Calculated properties

ω-titanium by spline MEAM (force field) (remark: without LO-TO splitting) → top optical phonon 212 cm⁻¹
Al<sub>8</sub>CoTi<sub>2</sub> in P4/mmm by MACE-MPA-0 (machine-learned potential) (remark: without LO-TO splitting) → top optical phonon 368 cm⁻¹
AcNa<sub>2</sub>S<sub>4</sub>Y in P2/m, P = 4.5 GPa by PET-MAD-S 1.6 (machine-learned potential) (remark: without LO-TO splitting) → top optical phonon 316 cm⁻¹
AsGa<sub>2</sub>InP<sub>2</sub> in I-4m2, P = 2 GPa by GFN1-xTB (tight binding) (remark: without LO-TO splitting) → top optical phonon 352 cm⁻¹